At the rev-vdW-DF2 level, hydrogen atom on ruthenium (0001) at a Me-amd precoverage of 3.1 per nm² (1.59 nm² cell, Me-amd: N,N'-dimethylacetamidinate) shows a nearest surface Ru distance from adsorbate H of 1.89 Å. According to HISS, a Hf_La center in hexagonal La₂O₃ (spin magnetic moments of 0 and 1 μB in charge states +1 and 0, respectively, metastable in charge state +1) (remark: a lower state was found; one charge is never the lowest (negative U)) has a mass-weighted displacement ΔQ between charge states +1 and 0 of 2.87 amu^½ Å and a largest single-atom relaxation between charge states +1 and 0 of 0.11 Å. At the HSE06 + one-dimensional multiphonon theory level, a Sb_Zr center in monoclinic ZrO₂ (μ_tot(q = +1) = 0 μB, μ_tot(q = 0) = 1 μB) (remark: one charge is never the lowest (negative U); the host also self-traps holes; such values missed their lab check badly, and real capture can be far faster) shows a hole trapping cross-section at 300 K, direct multiphonon mechanism, trap charge 0 before capture of 1.5e-24 cm², a hole trapping cross-section at 450 K, direct multiphonon mechanism, trap charge 0 before capture of 2.3e-23 cm² and a Cp (300 K, direct multiphonon capture, defect charge q = 0 before capture) of 9.7e-18 cm³/s. At the TASK on r2SCAN geometries level, InSb (F-43m) with C on 3.12% of the In sites (4.5×10²⁰ cm⁻³) (periodic array of neutral dopants, at the undoped r2SCAN+rVV10 lattice, no spin-orbit coupling) (remark: not checked against measurements; its carriers are neither clearly free nor bound) shows an energy shift of the top of the valence band on doping, with the cores of the host atoms lined up of -0.027 eV, a Bloch character retained by the valence band edge of 95 % and a percentage contribution of carbon to the valence band maximum (VBM) of 0.5 %. According to hybrid DFT (HSE06), C on N's site next to Ca on Al's site in wurtzite AlN (P63mc) (in its lowest form at each charge) (remark: not checked against measurements) has a relaxation volume in charge state -1 with the Fermi level at the valence band maximum of 15.9 Å³, a relaxation volume of the defect with charge -1, electron chemical potential at the CBM of 8.9 Å³, a change in formation energy per unit tensile biaxial strain in the (001) plane for charge state -1 with the Fermi level at the valence band maximum of -515 meV/% and a strain derivative of the defect formation energy under uniaxial tension along [100], charge state -1, Fermi level at the VBM of -183 meV/%. At the hybrid DFT (HSE06) level, the Ti_Mg–B_Mg complex in rock-salt MgO (charge -1, spin 1, about Cs symmetry, nucleus: O with 1 B at 1.35 Å, 4 Mg at 2.02 to 2.26 Å and 1 Ti at 2.28 Å, 2.28 Å from the atom with the most spin) shows a PAW-sphere p spin population of the atom of 0.015 electrons. At the PBE0-D3(BJ)//ωB97X-D3(BJ) level, the gas-phase protolysis Ti(CH3)Cl3 + (CH3)2NNH2 → Ti(CH3N(CH3)NH)(CH3)Cl2 + HCl (remark: the same calculation in ωB97M-V missed its lab check on transition metals' reaction enthalpies) shows a ΔHr(T = 298 K) of 16.1 kJ/mol. According to DD-r2SCAN, a Sb_Hf center in HfZrO₄ (#7) (spin magnetic moments of 1 and 0 μB in charge states -2 and -3, respectively, metastable in charge state -3) (remark: one charge is never the lowest (negative U); the same atoms are lower as another defect; the host also self-traps holes; such values missed their lab check) has a vertical PL energy, valence band hole captured by the defect at q = -3 of 4.14 eV. According to rev-vdW-DF2, Al(dmap) adsorbed on Al/Ni-terminated NiAl(110) precovered with 3.2 Al(CH3) per nm² (0.94 nm² cell, dmap: 1-dimethylamino-2-propoxide) has an adsorbate net charge from Bader charge analysis of 0.66 e, a change in work function due to adsorption of -1.33 eV and a top harmonic vibrational frequency of the adsorbed species of 3049 cm⁻¹. According to r2SCAN+rVV10 on rev-vdW-DF2 geometries, an ordered monolayer of the phosphonic acid C6H2F5O3P (R-PO(OH)2 → RPO3H* + H*, R = pentafluorophenyl, H* on a surface anion) on pristine (110) surface of rutile SnO₂ (molecular coverage 2.33 nm⁻², 1 per periodic cell) (remark: this kind of calculation missed its lab check; sensitive to the slab's thickness; such changes were mostly too negative; protons moved, so the layer isn't quite the equation's product) has a work function change upon coating (vacuum level shift, no band bending) of -0.06 eV. According to r2SCAN+rVV10, anatase-phase TiO₂ in which 1 In and 1 P replace Ti atoms in a cell of 16 formula units (min-energy config. found, stress = 0, SG Pm) (remark: not checked against measurements) has an average bond length dav of Ti of 1.938 Å, an effective coordination number of Ti of 5.7, an average bond length dav of In of 2.098 Å, an effective coordination number of In of 4.8, an average bond length dav of P of 1.554 Å and an effective coordination number of P of 4. According to optB88-vdW//rev-vdW-DF2, the reaction Cu(acac)2(g) + H2(g) → Cu(s) + 2 Hacac(g) (Hacac: acetylacetone (enol), acac: acetylacetonate) (remark: this method missed its lab check, putting depositions too far uphill) has an electronic contribution to the reaction energy of -1.07 eV, a ΔG_rxn (200 °C, each gas at 1 bar) of -1.11 eV, a ΔG_rxn (300 °C, each gas at 1 bar) of -1.14 eV and a ΔG_rxn (400 °C, each gas at 1 bar) of -1.17 eV.